Simulation summary

MACE-MPA-0 (machine-learned potential) gives Pb₈S₂TeSe₅ in I4/mmm a highest zone-center phonon frequency of the computed cell of 203.8 cm⁻¹ and a Pb₄STe₃–Pb₄SSe₃ mixing energy (P4/mmm endmembers as reference) of 7.041 meV atom⁻¹.
SG4 predicts that Sr₂ZrTaO₆ (strontium zirconium tantalum oxide) in Fm3̄m has a highest zone-center phonon frequency of the computed cell of 820.2 cm⁻¹, a Poisson's ratio (Hill) of 0.300, a polycrystalline longitudinal sound velocity of 6.582 km s⁻¹, a transverse sound velocity vt of the polycrystalline aggregate of 3.516 km s⁻¹ and a Debye temperature (elastic) of 490.2 K.
PET-OMat-S (machine-learned potential) gives SnGe₆Se₂S₃Te₂ in Imm2 a highest zone-center phonon frequency of the computed cell of 259.2 cm⁻¹.
SevenNet-0 (machine-learned potential) gives Sr3TaNbO8 in R3m a highest zone-center phonon frequency of the computed cell of 864.9 cm⁻¹.
PET-OMAD-S+D3(BJ) (machine-learned potential) predicts that Cd₈Hg₂TeS₃Se₆ in Pm has a highest zone-center phonon frequency of the computed cell of 289.0 cm⁻¹ and a Cd₄HgS₂Se₃–Cd₄HgTe₂Se₃ mixing energy (R3m endmembers as reference) of 1.457 meV atom⁻¹.
SevenNet-l3i5 (machine-learned potential) predicts that Co₄W₂Si₃Ge in Amm2 has a highest zone-center phonon frequency of the computed cell of 545.4 cm⁻¹ and a Co₂WSi₂–Co₂WGe₂ mixing energy (I4/mmm endmembers as reference) of -2.340 meV atom⁻¹.
PET-OMat-S (machine-learned potential) predicts that TaAlCo₃Cu intermetallic in R3m has a highest zone-center phonon frequency of the computed cell of 409.8 cm⁻¹ and a TaAlCo₄–TaAlCu₄ mixing energy (F4̄3m endmembers as reference) of 10.92 meV atom⁻¹.
PBEsol predicts that Cs₂Fe₂I₅Br in Cm has a highest zone-center phonon frequency of the computed cell of 278.0 cm⁻¹ and a maximum site-projected spin moment of 3.295 Bohr magnetons.